Calculated properties

When Y-site Sr (Sr_Y) in YAG (Al5Y3O12) is calculated with r2SCAN, the Bader charge of the Sr atom (defect charge -1) is 1.58 e.